r2SCAN+rVV10 run on bare Pd(111), surface Pd atom (bonded to H and 9 Pd; level with the adsorbate-free surface's top heavy atom; one of 3 alike) beside reacted HBr (split into Br (on Pd) and H (on Pd)), coverage 0.95 per nm² (remark: other products may be lower) finished: length of the Pd–H bond = 1.80 angstrom, minimum bond distance r_min(Pd–Pd) = 2.71 angstrom, longest Pd–Pd bond = 2.79 angstrom